First-principles data

compound; space group; case; functional; remark; result
gaseous SbO2; -; name: antimony dioxide; ωB97X-D3(BJ); -; "q_Hirshfeld(Sb) 0.64 e; minimum Hirshfeld atomic charge q(O) -0.43 e; maximum O partial atomic charge (Hirshfeld) -0.21 e; spin population (Hirshfeld) of the antimony atom 0.04; minimum O atomic spin population (Hirshfeld) 0.04; maximum Hirshfeld Nα − Nβ on one O atom 0.92"
titanium aluminide; P4/mmm, tetragonal; free-standing [001] NW (diameter 0.95 nm), indices of the four-atom cell, 18 atoms per repeat, as Al9Ti9; r2SCAN; -; "fractional coordination loss 1 − ⟨Z⟩/Z_bulk of the ideal cut (neighbors within 3.37 Å) 30 %; undercoordinated atom fraction (as cut, before relaxation) 78 %"
Ir(111), with a quarter layer of O in fcc hollows (2×2); -; "Cl atom (bonded to B, and to Ir of the surface; one of 2 alike) of intact adsorbed BCl3, coverage 0.98 per nm²"; RPBE ΔSCF on r²SCAN+rVV10 geometries; "its lab check passed, but had no case like this; partly dissociated, with a bond stretched by over 18%; a bond of the surface opens"; Cl 2p3/2 binding energy (referenced to the Fermi level, calibrated to one measured line) 198.18 eV
gaseous HfHF; -; name: fluorohydridohafnium; binary-encounter-Bethe (BEB) theory on Hartree-Fock orbitals with an ωB97M-V threshold; "not checked against measurements; Hartree-Fock's electronic state may differ from DFT's; spin-contaminated"; "total electron-impact ionization cross section Q_ion(50 eV) 6.38 Å²; total electron-impact ionization cross section Q_ion(70 eV) 6.49 Å²; total electron-impact ionization cross section Q_ion(100 eV) 6.20 Å²; total electron-impact ionization cross section Q_ion(200 eV) 4.91 Å²; total electron-impact ionization cross section Q_ion(500 eV) 2.93 Å²; total electron-impact ionization cross section Q_ion(1000 eV) 1.79 Å²"
adsorbate-free Ru(0001); -; "F atom (bonded to W; F-W 1.86 Å) of intact adsorbed WF6, coverage 0.99 per nm²"; r²SCAN ΔSCF on r²SCAN+rVV10 geometries; its lab check passed, but had no case like this; F 1s binding energy (referenced to the Fermi level, calibrated to one measured line) 683.85 eV
niobium phosphide; I4_1md, tetragonal; self-supporting film (orientation (112), thickness 1.09 nm), 10 atomic layers, unlike faces with the top one Nb-terminated, 300 K, current along [11-1]; PBEsol on rescaled r²SCAN geometries; "not checked against measurements; functionals differ widely on its moments"; "ballistic-limit G/W 2.39 G₀/nm; Sharvin conductance per unit area 0.170 ×10¹⁵ S/m²; area-normalized ballistic conductance relative to bulk 4.43; σ/σ_bulk in the constant relaxation time approximation with τ = τ_bulk 2.45"
monoclinic zirconium dioxide; P2_1/c, monoclinic; native Zr interstitial, charge +4, atom: O with 4 Zr at 1.98 to 2.28 Å, 2.0 Å from the defect; PBEsol ΔSCF on r²SCAN geometries; such values missed their lab check; "ΔEB(O 1s) relative to the same site in the perfect lattice 1.58 eV; O 1s BE shift referenced to the mean over O sites in the pristine host 1.36 eV"
In-Zn-O in the amorphous phase (In:Zn at. ratio 1:1); -; "Zn atom (neighbours O at 1.93, 1.96 and 1.97 Å; nearest metal In at 3.07 Å; 1.89 Å from the defect) at an O vacancy (charge +1; the missing O was bonded to 2 In and 3 Zn; nearest metals Zn at 1.9 Å, In at 2.2 Å, Zn at 2.4 Å, Zn at 2.6 Å and In at 2.6 Å)"; r2SCAN; "a learned potential made the glass; it may ionize in a larger cell; this form is never the stable one in HSE06"; "site-projected s spin magnetisation (PAW sphere) 0.028 electrons; p-orbital spin population in the atom's PAW sphere 0.039 electrons; l = 2 spin population in the atom's PAW augmentation sphere 0.013 electrons"
Si(110):H, one H on each top Si atom, after substituting Cl for 9.6 H per nm²; -; 1.25 nm² cell; r²SCAN+rVV10; this method missed its lab check on level shifts; "E_HOMO of the slab's top half (vs. vacuum level) -6.02 eV; E_CBM − E_vac for the slab's top half -4.88 eV"
low-density amorphous InGaZnO4 (5.24 g/cm³); -; "O atom (bonded to 1 Ga and 2 Zn; 3.04 Å from the defect) at interstitial H (charge -1; as H on metal; nearest metals Zn at 1.6 Å, Zn at 1.7 Å, Ga at 3.0 Å, In at 3.1 Å and Zn at 3.1 Å)"; HSE06 on r²SCAN geometries; "such values missed their lab check; a learned potential made the glass; usually not the lowest form at this charge; includes a lasting rearrangement of the glass; the sign means little, as η is near 1"; ¹⁷O quadrupolar coupling constant C_Q 4.78 MHz
fragmentation of adsorbed HN(CH3)2 into adsorbed N(CH3)2 and one hydrogen adatom on the Si-terminated (112) face of tetragonal MoSi2 with silicon predeposited at an areal density of 14.5 atoms/nm²; -; 1.24 nm² cell; harmonic transition-state theory on rev-vdW-DF2; "this method missed its lab check on clean surfaces' barriers; the surface itself rearranges; the layer rearranges into a higher form than its reference, and a lower one may exist; the layer is metastable"; "200 °C forward rate constant, log10(k/s⁻¹) 6.7; 300 °C forward rate constant, log10(k/s⁻¹) 7.8; 400 °C forward rate constant, log10(k/s⁻¹) 8.6"
a 2-atom Pd cluster on monolayer WSe2; -; lowest form found, unreacted with the surface; r²SCAN+rVV10; this method missed its lab check; "island binding energy per atom with respect to well-separated adatoms (> 0 if bound) 0.07 eV; adatom detachment energy (one atom, final state an isolated adatom) 0.14 eV; Eb/n relative to isolated gas-phase atoms (positive = bound) 2.32 eV"
adsorbed PtI on the Si-terminated (011) facet of PtSi (axes chosen so that b < a < c); -; -; r²SCAN+rVV10//rev-vdW-DF2; the same calculation in rev-vdW-DF2 missed its lab check; ΔEf (vs. Pt(s), HI(g), H2(g)) -1.42 eV
Lu8Te; P-62m, hexagonal; r2SCAN structure; PBEsol + Boltzmann transport with a constant relaxation time; "the same calculation in r2SCAN missed its lab check on Hall coefficients for a constant mean free path; a component's sign depends on the scattering that is assumed; so anisotropic that a polycrystal's value can lie far from the mean"; "295 K ordinary Hall coeff. (low field, B along a, − for electrons, + for holes) -4.43 ×10⁻¹⁰ m³/C; weak-field ordinary Hall constant at 295 K for a c-axis field (positive if hole-like) -35.7 ×10⁻¹⁰ m³/C; direction-averaged ordinary low-field Hall coefficient RH at 295 K (negative for electrons) -14.9 ×10⁻¹⁰ m³/C"
α-germanium monoselenide; Pnma, orthorhombic; S at the Se position; DD-RSH-CAM; -; "minimum S–Ge interatomic distance in charge state 0 2.41 Å; displacement of S from the lattice site in charge state 0 0.09 Å"
the aqueous cleavage of the Si-Ge bond of SiH2(GeH3)-GeH3 (a cluster model of SiGe) by water; -; 3 further explicit waters, in pure water, associative path; LC-ωPBE-D3(BJ)/SMD//B3LYP-D4; "this method missed its lab check; the change with temperature is unreliable; ωB97M-V's barriers for Ge and SiGe are far above those from measured etch rates"; "log10 of the pseudo-first-order Eyring rate constant per bond in s⁻¹ at 80 °C in pure water -7.2; log10 of the pseudo-first-order Eyring rate constant per bond in s⁻¹ at 160 °C in pure water -5.0"
amorphous In-Ga-Zn oxide (In:Ga:Zn = 3:1:2); -; In atom (bonded to 5 O at 2.03 to 2.32 Å), defect-free, quenched sample 6; r²SCAN with semicore states; "such values missed their lab check, which had only other elements; a learned potential made the glass"; ¹¹⁵In C_Q -127 MHz
polar Pca2₁ ZrO2 containing Mg on 6.25% of cation sites together with compensating O-site vacancies on 3.12% of O sites; -; (001) film at 0% biaxial strain, one quasi-random Zr30Mg2O62 cell; PBEsol; not checked against measurements; ⟨ε∞⟩ 5.33
wurtzite Al0.75Sc0.25N containing 8.33 at.% gallium relative to total cations; -; (0001) film at 0% biaxial strain, one quasi-random Al32Sc12Ga4N48 cell, uniform polarization reversal through the layered hexagonal structure; PBEsol; -; ½ΔP on switching, c-axis component 117.1 μC cm⁻²
O-site Cl in amorphous Ga-Zn mixed oxide ([Ga]:[Zn] = 2:1); -; at an O site originally bonded to Ga at 1.84 Å, Ga at 1.86 Å, Ga at 1.87 Å; HSE06; "a learned potential made the glass; not checked against measurements; one site in one model; the ion has left its site, so it's more like an interstitial near a neutral vacancy"; (+/−) thermodynamic transition level below the conduction band edge 0.58 eV
gaseous MoMe(CO); -; name: carbonyl(methyl)molybdenum; ωB97M-V//ωB97X-D3(BJ); not checked against measurements; "IE_v 7.55 eV; adiabatic ionisation energy 6.79 eV; electron affinity at the fixed neutral geometry 0.73 eV"
a-Si3N4 slab carrying 4.3 F and 4.3 NH per nm² of surface; -; "etch step (*N)SiF3 + FNO(g) → *N(NO) + SiF4(g) (FNO breaking the last Si-N back bond; once the site has reacted with 2 HF), at the Si that starts bonded to F at 1.57, F at 1.58, F at 1.58 and N at 1.67 Å, whose 1.67 Å bond breaks, 1.16 nm² cell"; transition-state theory on r²SCAN+rVV10; "this method missed its lab check on barriers; a lower path may exist; its edge-sharing tetrahedra may be unusually reactive; one patch of a glass that a learned potential made; one site of one small amorphous model; the surface is metastable, as it has a lower form"; "log₁₀ of the barrier-crossing rate (s⁻¹ per free site) from the gas phase at 25 °C and 1 Torr 0.6; log₁₀ of the barrier-crossing rate (s⁻¹ per free site) from the gas phase at 250 °C and 1 Torr 0.6; log₁₀ of the barrier-crossing rate (s⁻¹ per free site) from the gas phase at 600 °C and 1 Torr 0.8; log base 10 of the per-second reaction rate constant of the adsorbed species at 25 °C 4.1; log base 10 of the per-second reaction rate constant of the adsorbed species at 250 °C 7.2; log base 10 of the per-second reaction rate constant of the adsorbed species at 600 °C 8.8"
Mo(110) surface with a 1/2 ML (2×1) oxygen overlayer in threefold sites; -; "surface Mo atom (bonded to 2 O and 10 Mo, and to N of the adsorbate; 1.0 Å below the adsorbate-free surface's top heavy atom) beside intact adsorbed imidazole, coverage 0.89 per nm²"; r²SCAN ΔSCF on r²SCAN+rVV10 geometries; "its lab check passed, but had no case like this; at best metastable, as a reacted form is lower"; "Mo 3d5/2 binding energy (referenced to the Fermi level, calibrated to one measured line) 228.41 eV; ΔEB(Mo 3d5/2) relative to the substrate line 0.52 eV; initial-state Mo 3d5/2 chemical shift referenced to the substrate signal 0.59 eV; core-hole screening contribution to the Mo 3d5/2 BE shift relative to the substrate signal -0.07 eV"
clean (110) surface of RuAl; -; "C atom (in C8H10O2Ru; bonded to O and Ru, and to 2 Ru and Al of the surface; one of 2 alike) of reacted tricarbonyl(2,3-dimethylbutadiene)ruthenium (split into C8H10O2Ru (on Al and Ru) and CO (on Ru)), coverage 1.00 per nm²"; r²SCAN ΔSCF on r²SCAN+rVV10 geometries; "its lab check passed, but had no case like this; other products may be lower"; C 1s binding energy (referenced to the Fermi level, calibrated to one measured line) 285.18 eV